Simulation summary

1. TiVRuSn(110) surface (space group F-43m), 8.9 Å thick film: MACE-MPA-0 (machine-learned potential) surface energy per unit area 1.73 J/m^2
2. Sr3RhN3(0001) surface (space group P63/m), 10.5 Å thick film: hybrid DFT (HSE06) (remark: doubtful: it includes the strain energy of another functional's geometry) surface energy per unit area 0.75 J/m^2
3. VIr8 (space group I4/mmm), (100) surface, 8.1 Å film: DFT-PBEsol surface energy per unit area 3.44 J/m^2
4. CuIn4(001) surface (space group P4/nbm), 11.5 Å thick film: HSEsol (remark: doubtful: it includes the strain energy of another functional's geometry) surface energy per unit area 0.55 J/m^2